DFT results

the cerium iridium antimonide CeIrSb [No. 62] was studied in PBEsol, where its mass density equals 11.78 g/cm^3 and its total density of states (TDOS) at EF equals 0.62 per eV per atom. Within r2SCAN+rVV10, the cesium lithium aluminum chloride Cs2LiAlCl6 [No. 164] is found to have a mass density of 3.26 g/cm^3, an E_compound − E_competing phases of -18 meV atom⁻¹ and an E_coh of 3.68 eV atom⁻¹. Within r2SCAN, intermetallic TcCoAl4 [No. 180] is found to have a mass density of 5.44 g/cm^3 and an E_coh of 4.67 eV atom⁻¹. Experiment gives Be2C (Fm-3m) a density of 2.4 g/cm³ and a cohesive energy of 5.12 eV per atom (cubic, atomization energy from thermochemical data at 298 K). Within r2SCAN+rVV10, Be2C [Fm-3m] is found to have a mass density of 2.48 g/cm^3, an E_compound − E_competing phases of -297 meV atom⁻¹ and an E_coh of 5.46 eV atom⁻¹. Cs2Zr11NbTe8 [Pmma] was studied in r2SCAN, where its mass density equals 5.87 g/cm^3, its E_compound − E_competing phases equals -12 meV atom⁻¹, its E_coh equals 4.90 eV atom⁻¹ and its total density of states (TDOS) at EF equals 0.51 per eV per atom. Within r2SCAN, the iridium zinc boride Ir4ZnB3 [No. 38] is found to have a mass density of 15.65 g/cm^3, an E_compound − E_competing phases of 2 meV atom⁻¹, an E_coh of 6.34 eV atom⁻¹ and a total density of states (TDOS) at EF of 0.27 per eV per atom. Within r2SCAN+rVV10, LiTcO2F4 [No. 113] is found to have a mass density of 3.80 g/cm^3, an E_compound − E_competing phases of -30 meV atom⁻¹ and an E_coh of 4.46 eV atom⁻¹. MnGeTe2 [P4/mmm] was studied in r2SCAN+rVV10, where its mass density equals 6.31 g/cm^3, its E_compound − E_competing phases equals 42 meV atom⁻¹ and its E_coh equals 3.40 eV atom⁻¹.